Simulation summary

a film of Pt(100) on In2S3(001) was studied in r2SCAN+rVV10, where its shortest distance across equals 2.30 Å and its interface dipole equals 1.09 eV.

NiAl(110)/Ta-terminated 211 MAX-type Ta2AlC(0001) was studied in r2SCAN+rVV10, where its work of separation equals 4.48 J/m², its work of adhesion (at most twice the metal's surface energy) equals 4.00 J/m², its contact angle equals 0 degrees and its spacing equals 2.19 Å.

a film of In2Si2O7(010) on cubic GeTe(111) was studied in r2SCAN+rVV10, where its work of separation equals 1.04 J/m², its shortest distance across equals 1.91 Å and its interface dipole equals -0.418 eV.

Within r2SCAN+rVV10, I41/amd ThSiO4(110) on I4/mmm Ca4P2O(001) is found to have a work of separation of 0.830 J/m², a shortest distance across of 2.22 Å and an interface dipole of 0.416 eV.

Within r2SCAN+rVV10, P6/mmm SrAg5(0001) on Fddd TiSi2(010) is found to have a work of separation of 1.97 J/m², a shortest distance across of 2.49 Å and a contact potential of -0.131 eV.

Within r²SCAN, MnCo3Ge2 in P-3m1 is found to have a strain at the best simple match to InP(001) of 3.8 %.

Within r2SCAN+rVV10, a film of In6S7(100) on Ge(110) is found to have a work of separation of 1.35 J/m², a shortest distance across of 2.24 Å and an interface dipole of 0.131 eV.

the amorphous HfO2/Pd3Hf interface was studied in r2SCAN with HSE06 band edges (remark: a learned potential made the glass; doubtful), where its hole barrier equals 3.73 eV.

The (1 0 2) surface plane of CuTiGeAs in P4/nmm, No. 129 was studied in r²SCAN, where its surface energy equals 1.10 J/m².

a film of SiC(110) (F-43m) on KAs(001) was studied in r2SCAN+rVV10, where its work of separation equals 0.661 J/m², its shortest distance across equals 2.60 Å and its interface dipole equals 3.11 eV.

the In0.25Al0.375Ga0.375As/InGaAs (31.25% In) heterojunction on Al0.0625Ga0.9375As(110) was studied in HSE06+SOC, where its electron barrier from the first layer into the second equals -0.399 eV, its hole barrier from the first layer into the second equals -0.231 eV, its theoretical first layer's gap equals 1.53 eV and its theoretical second layer's gap equals 0.902 eV.

Amm2 BaTiO3(100) on Fm-3m CaS(100), fit 2 was studied in r2SCAN+rVV10, where its work of separation equals 0.725 J/m², its shortest distance across equals 2.40 Å and its interface dipole equals 0.470 eV.